Calculated properties

β-Si3N4(0001) surface terminated with 6.0 NH2 and 6.0 NH per nm², gain peak (mostly the twist of NH2 bonded to two Si; the lower in wavenumber of 2 such) in the infrared difference spectrum (after less before, reacting groups only, field normal to the surface, 20 cm-1 line width) of the step N-MoF5* + N2H4 → N-MoF4(NHNH2)* + HF (earlier: MoF6 binds at N-H and loses F as HF; one surface proton had also moved), 1.5 nm² surface cell / r²SCAN+rVV10 (remark: such values missed their lab check in r2SCAN+rVV10; the product may have lower forms) / harmonic vibrational frequency 1087 cm⁻¹
α-cristobalite SiO2(101) with a trimethylsiloxy grafting density of 2.4 nm⁻² and 2.4 OH groups per nm², band of the rock of CH3 bonded to Si (mixed with the antisymmetric Si-C stretch of CH3 bonded to Si; motion of the slab's own bonds; the 3rd highest in wavenumber of 3 such; 12 modes per cell), 1.6 nm² surface cell / r²SCAN+rVV10 (remark: such values missed their lab check in r2SCAN+rVV10; one of several forms of this termination; less sure, as it couples to atoms that were held) / harmonic freq. (intensity-weighted avg.) 682 cm⁻¹ / ω_harm (D in place of H) 534 cm⁻¹